| Compound | Space group | System | Functional | Remark | Surface energy per unit area [J m⁻²] | experiment |
|---|---|---|---|---|---|---|
| wurtzite ZnO (112̄0) | - | 9.9 Å thick film | Tersoff (force field) | - | 0.6 | - |
| HfSi (112̄0) | P6₃/mmc | 3.7 Å thick film | DFT-PBE | - | 1.4 | - |
| NiFe (100) | C2/m | 8.2 Å thick film | EAM (force field) | - | 1.5 | - |
| hexagonal close-packed Zn (0001) | - | 4.9 Å thick film | PBE+D3(BJ) | - | 0.8 | surface energy 0.575 J/m² (hcp, single crystal, (0001) face, cleavage) |
| HfTiC | R3m | (11-20) surface, 7.9 Å film | SevenNet-0 (machine-learned potential) | - | 2.3 | - |
| Ga3AlAs4 | Cm | (010) surface, 7.9 Å film | MACE-MPA-0 (machine-learned potential) | - | 0.5 | - |
| YAlO₃ (112̄0) | R3̄c | 5.3 Å thick film | SevenNet-l3i5 (machine-learned potential) | - | 1.1 | - |
| Fe₄Co (001) | C2/c | 8.8 Å thick film | DFT-PBEsol | doubtful | 4.1 | - |
| SnSe₂ (101̄1) | P6₂22 | 10.1 Å thick film | DFT-PBE | doubtful: the cells may differ in a second way, such as a distortion that only some of them made, so their differences needn't come from the stated change | 0.0 | - |
| Ni3Al4 | C2/m | (110) surface, 7.2 Å film | rev-vdW-DF2 | doubtful: it includes the strain energy of another functional's geometry | 1.7 | - |
| cubic SrF2 | Fm-3m | (311) surface, 10.4 Å film | DFT-PBE | doubtful: it includes the strain energy of another functional's geometry | 0.9 | SrF2 (fluorite, Fm-3m): surface energy 0.26 J/m² (controlled cleavage) |
| LaRhGe3 | I4mm | (100) surface, 6.6 Å film | DFT-r2SCAN | - | 1.0 | - |